r2SCAN gives Nb₁₂MoW₃ (I4/mmm) (+1% (001) biaxial strain, out-of-plane dimension fixed) a mean distance to the nearest neighbour of 2.838 Å, a shortest distance from Mo to its first shell of neighbours of 2.838 Å and a longest distance from Mo to its first shell of neighbours of 2.838 Å.

r2SCAN gives HfGa12 (Fm-3m) a mean distance to the nearest neighbour of 2.459 Å, a lattice constant a of 10.47 Å and a mean distance from the Ga site to its 5 nearest neighbours of 2.494 Å.